| crystal | system | functional | remark | result |
|---|---|---|---|---|
| one Pb atom on free-standing pristine hexagonal bilayer SiO2 | where it lands | r2SCAN+rVV10 | this method missed its lab check | distance from the sheet's mid-plane 4.96 Å |
| lone nickel adatom on suspended monolayer graphene with a subnanometre one-ring pore (six C atoms removed) whose 6 edge atoms are each capped by one fluorine atom | where the adatom comes to rest | r2SCAN+rVV10 | this method missed its lab check | distance from the sheet's mid-plane 1.67 Å |
| one Na atom on free-standing monolayer 1T-TiS2 with two S vacancies, one in each face and as close as they can be | where it lands | r2SCAN+rVV10 | this method missed its lab check | distance from the sheet's mid-plane 2.86 Å |
| lone ruthenium adatom on suspended monolayer graphene with a subnanometre one-ring pore (six C atoms removed) whose 6 edge atoms are each capped by one hydrogen atom | where the adatom comes to rest | r2SCAN+rVV10 | this method missed its lab check | distance from the sheet's mid-plane 1.61 Å |
| single He atom on a pristine freestanding h-BN monolayer | noncovalently adsorbed | r2SCAN+rVV10 | - | distance from the sheet's mid-plane 3.05 Å; Bader charge of He 0.00 e; shortest distance from the guest He to the sheet's B 3.35 Å; shortest distance from the guest He to the sheet's N 3.36 Å; largest displacement of an atom of the sheet 0.01 Å; net spin moment 0.00 μB |
| single Cu atom on free-standing monolayer 1H-MoSe₂ with a V_MoSe6 vacancy complex (one Mo and its six Se neighbours missing) | where the adatom comes to rest | r2SCAN+rVV10 | this method missed its lab check | distance from the sheet's mid-plane 0.00 Å |
| one Sr atom on free-standing graphene with a six-atom hole (one ring) whose 6 rim atoms each carry one H | at the transition state for passing through | r2SCAN+rVV10 | - | distance from the sheet's mid-plane 0.01 Å; Bader charge of Sr 1.51 e; shortest Sr-H distance 2.28 Å; shortest Sr-C distance 2.79 Å; deformation energy of the sheet 2.11 eV |
| one S atom on free-standing graphene with a divacancy | where it lands | r2SCAN+rVV10 | bonds of the sheet break open | distance from the sheet's mid-plane 0.00 Å; Bader charge of S 0.52 e; magnetic moment in the PAW sphere of S 0.00 μB; shortest distance from the guest S to the sheet's C 1.85 Å; largest displacement of an atom of the sheet 0.46 Å; net spin moment 0.00 μB |
| isolated Ru atom on a suspended pristine 1T-HfSe₂ monolayer | where the adatom comes to rest | r2SCAN+rVV10 | this method missed its lab check | distance from the sheet's mid-plane 2.07 Å |
| one Ru atom on free-standing monolayer 1T-PtSe2 with two Se vacancies, one in each face and as close as they can be | where it lands | r2SCAN+rVV10 | this method missed its lab check | distance from the sheet's mid-plane 1.30 Å |
| one Rh adatom on free-standing 1L 1H-MoS₂ with one substitutional Re (Re_Mo) | where the adatom comes to rest | r2SCAN+rVV10 | this method missed its lab check | distance from the sheet's mid-plane 2.63 Å |
| one Ni atom on a freestanding ML h-BN membrane with a tetra-vacancy (N site and its three nearest-neighbour sites empty) | transition-state structure for through-plane migration across the sheet | r2SCAN+rVV10 | - | distance from the sheet's mid-plane 0.00 Å; Bader charge of Ni 1.03 e; Hirshfeld moment of Ni 0.54 μB; net spin moment 2 μB; shortest Ni-N distance 1.71 Å; deformation energy of the sheet 1.00 eV |